Simulation summary

compound	case	functional	remark	result
wurtzite Al0.75Sc0.25N with Mg on 6.25% of the cation sites and compensating vacancies on 2.08% of the N sites	stress-free, one quasi-random Al33Sc12Mg3N47 cell, single domain	LDA	not checked against measurements	C11 297 GPa; C12 149 GPa; C13 127 GPa; C33 200 GPa; C44 95 GPa
Ca/Hf co-substituted wurtzite Al0.67Sc0.33N with cation-site fractions of 8.33% Ca and 8.33% Hf	unstressed single-domain crystal, disorder represented by a single Al24Sc16Hf4Ca4N48 quasirandom cell	r2SCAN+rVV10	not checked against measurements	C11 266 GPa; C12 153 GPa; C13 133 GPa; C33 149 GPa; C44 100 GPa
HfO2 (polar orthorhombic Pca2₁) doped with La on 6.25% of the cation sublattice and charge-balanced by vacancies on 1.56% of O sites	(111) film with εxx = εyy = +1% in the film plane, one quasirandom Hf30La2O63 supercell, monodomain, index 1 for the long axis, index 3 for the polarization direction relative to fluorite	r2SCAN	not checked against measurements	C11 298 GPa; C22 365 GPa; C33 369 GPa; C23 117 GPa; C13 84 GPa; C12 110 GPa
Hf0.5Zr0.5O2 (polar orthorhombic Pca2₁) doped with Mg on 3.12% of the cation sublattice and charge-balanced by vacancies on 1.56% of O sites	(111) film with εxx = εyy = +3% in the film plane, one quasirandom Zr16Hf15MgO63 supercell, monodomain, index 1 for the long axis, index 3 for the polarization direction relative to fluorite	LDA	not checked against measurements	C11 290 GPa; C22 374 GPa; C33 380 GPa; C23 117 GPa; C13 85 GPa; C12 105 GPa
polar orthorhombic (Pca21) Hf0.5Zr0.5O2 with Sc on 6.25% of the cation sites and compensating vacancies on 1.56% of the O sites	(111) film at -2% biaxial strain, one quasi-random Hf15Zr15Sc2O63 cell, single domain, axis 1 the long one and 3 along the polarization as counted from fluorite	PBEsol	not checked against measurements	C11 405 GPa; C22 391 GPa; C33 385 GPa; C23 139 GPa; C13 138 GPa; C12 176 GPa
HfO2 (polar orthorhombic Pca2₁) doped with Sm on 12.5% of the cation sublattice and charge-balanced by vacancies on 3.12% of O sites	fully relaxed, one Hf28Sm4O62 special quasirandom structure (SQS), single-domain, x_1 along the long axis and x_3 along P, with P referenced to fluorite	r2SCAN+rVV10	not checked against measurements	C11 331 GPa; C22 375 GPa; C33 377 GPa; C23 132 GPa; C13 115 GPa; C12 147 GPa
Mg/Hf co-substituted wurtzite AlN with cation-site fractions of 16.7% Mg and 16.7% Hf	(0001)-oriented film at +3% biaxial strain, single Al32Mg8Hf8N48 special quasirandom structure, monodomain	r2SCAN	not checked against measurements	C11 281 GPa; C12 114 GPa; C13 118 GPa; C33 155 GPa; C44 119 GPa
HfO2 (polar orthorhombic Pca2₁) doped with Ba on 3.12% of the cation sublattice and charge-balanced by vacancies on 1.56% of O sites	fully relaxed, one Hf31BaO63 special quasirandom structure (SQS), single-domain, x_1 along the long axis and x_3 along P, with P referenced to fluorite	HSE06	not checked against measurements	C11 354 GPa; C22 385 GPa; C33 388 GPa; C23 122 GPa; C13 99 GPa; C12 130 GPa
w-GaN:Lu with Lu at 4.17% of cation sites	unstressed single-domain crystal, disorder represented by a single Ga46Lu2N48 quasirandom cell	r2SCAN+rVV10	not checked against measurements	C11 347 GPa; C12 136 GPa; C13 104 GPa; C33 374 GPa; C44 92 GPa
polar orthorhombic Hf0.5Zr0.5O2 (space group Pca2_1) with 12.5% of the cations replaced by Al and 6.25% by W	fully relaxed, one Hf13Zr13Al4W2O64 special quasirandom structure (SQS), single-domain, x_1 along the long axis and x_3 along P, with P referenced to fluorite	r2SCAN+rVV10	not checked against measurements	C11 223 GPa; C22 347 GPa; C33 357 GPa; C23 113 GPa; C13 52 GPa; C12 86 GPa
w-Al0.75Sc0.25N:B with B at 12.5% of cation sites	unstressed single-domain crystal, disorder represented by a single Al30Sc12B6N48 quasirandom cell	HSE06	not checked against measurements	C11 306 GPa; C12 145 GPa; C13 128 GPa; C33 228 GPa; C44 110 GPa
wurtzite Al0.75Sc0.25N with Y on 12.5% of the cation sites	stress-free, one quasi-random Al30Sc12Y6N48 cell, single domain	LDA	not checked against measurements	C11 275 GPa; C12 155 GPa; C13 134 GPa; C33 190 GPa; C44 95 GPa
polar orthorhombic (Pca21) Hf0.5Zr0.5O2 with Er on 12.5% of the cation sites and compensating vacancies on 3.12% of the O sites	stress-free, one quasi-random Hf14Zr14Er4O62 cell, single domain, axis 1 the long one and 3 along the polarization as counted from fluorite	r2SCAN+rVV10	not checked against measurements	C11 341 GPa; C22 384 GPa; C33 388 GPa; C23 134 GPa; C13 118 GPa; C12 148 GPa
polar orthorhombic (Pca21) HfO2 with Sr on 3.12% of the cation sites and compensating vacancies on 1.56% of the O sites	(001) film at +2% biaxial strain, one quasi-random Hf31SrO63 cell, single domain, axis 1 the long one and 3 along the polarization as counted from fluorite	r2SCAN+rVV10	not checked against measurements	C11 259 GPa; C22 363 GPa; C33 351 GPa; C23 105 GPa; C13 71 GPa; C12 77 GPa
HfO2 (polar orthorhombic Pca2₁) doped with Ca on 6.25% of the cation sublattice and charge-balanced by vacancies on 3.12% of O sites	(111) film with εxx = εyy = +2% in the film plane, one quasirandom Hf30Ca2O62 supercell, monodomain, index 1 for the long axis, index 3 for the polarization direction relative to fluorite	r2SCAN+rVV10	not checked against measurements	C11 290 GPa; C22 366 GPa; C33 374 GPa; C23 116 GPa; C13 86 GPa; C12 113 GPa
Hf0.5Zr0.5O2 (polar orthorhombic Pca2₁) doped with Ba on 6.25% of the cation sublattice and charge-balanced by vacancies on 3.12% of O sites	(111) film with εxx = εyy = -2% in the film plane, one quasirandom Hf15Zr15Ba2O62 supercell, monodomain, index 1 for the long axis, index 3 for the polarization direction relative to fluorite	LDA	not checked against measurements	C11 401 GPa; C22 325 GPa; C33 312 GPa; C23 102 GPa; C13 129 GPa; C12 162 GPa
Ca/Hf co-substituted wurtzite AlN with cation-site fractions of 8.33% Ca and 8.33% Hf	(0001)-oriented film at -2% biaxial strain, single Al40Ca4Hf4N48 special quasirandom structure, monodomain	PBEsol	not checked against measurements	C11 332 GPa; C12 154 GPa; C13 120 GPa; C33 314 GPa; C44 82 GPa
polar orthorhombic ZrO2 (space group Pca2_1) with 3.12% of the cations replaced by Ca and 6.25% by Nb	fully relaxed, one Zr29Nb2CaO64 special quasirandom structure (SQS), single-domain, x_1 along the long axis and x_3 along P, with P referenced to fluorite	PBEsol	not checked against measurements	C11 350 GPa; C22 364 GPa; C33 353 GPa; C23 122 GPa; C13 107 GPa; C12 139 GPa
wurtzite AlN with Sc on 4.17% of the cation sites	stress-free, one quasi-random Al46Sc2N48 cell, single domain	r2SCAN	-	C11 392 GPa; C12 139 GPa; C13 110 GPa; C33 358 GPa; C44 119 GPa
wurtzite-structure GaN with 18.8% cation-site occupancy by hafnium and 6.25% charge-compensating metal-site vacancies	unstressed single-domain crystal, disorder represented by a single Ga36Hf9N48 quasirandom cell	LDA	not checked against measurements	C11 281 GPa; C12 129 GPa; C13 110 GPa; C33 205 GPa; C44 73 GPa
Zn/Ti co-substituted wurtzite GaN with cation-site fractions of 8.33% Zn and 8.33% Ti	(0001)-oriented film at +2% biaxial strain, single Ga40Zn4Ti4N48 special quasirandom structure, monodomain	r2SCAN+rVV10	not checked against measurements	C11 308 GPa; C12 112 GPa; C13 98 GPa; C33 315 GPa; C44 91 GPa
w-GaN:Lu with Lu at 8.33% of cation sites	(0001)-oriented film at +1% biaxial strain, single Ga44Lu4N48 special quasirandom structure, monodomain	PBEsol	not checked against measurements	C11 298 GPa; C12 116 GPa; C13 99 GPa; C33 305 GPa; C44 86 GPa
polar orthorhombic (Pca21) HfO2 with Y on 6.25% of the cation sites, Ti on 3.12% of the cation sites and compensating vacancies on 1.56% of the O sites	stress-free, one quasi-random Hf29Y2TiO63 cell, single domain, axis 1 the long one and 3 along the polarization as counted from fluorite	r2SCAN+rVV10	not checked against measurements	C11 386 GPa; C22 399 GPa; C33 400 GPa; C23 134 GPa; C13 120 GPa; C12 153 GPa
Sr/Zr co-substituted wurtzite AlN with cation-site fractions of 12.5% Sr and 12.5% Zr	unstressed single-domain crystal, disorder represented by a single Al36Sr6Zr6N48 quasirandom cell	r2SCAN	not checked against measurements	C11 275 GPa; C12 124 GPa; C13 106 GPa; C33 257 GPa; C44 80 GPa